DFT results

formula & space group & system & functional & remark & result \\
\hline
4H-SiC & P63mc & Cl on C's site next to interstitial H, on the quasi-cubic site of C, net spin 0 μB at charge +2 and 1 μB at charge +1 & HSE06 & - & mass-weighted displacement ΔQ between the charge states (+2/+1) 1.56 amu^½ Å; largest displacement of an atom between the charge states (+2/+1) 0.27 Å \\
bixbyite In2O3 & Ia-3 & C on O's site, net spin 0 μB at charge +6 and 1 μB at charge +5 & HSE06 & it has rearranged away from the named sites; one charge is never the lowest (negative U); an unsure charge correction & mass-weighted displacement ΔQ between the charge states (+6/+5) 2.59 amu^½ Å; largest displacement of an atom between the charge states (+6/+5) 0.13 Å \\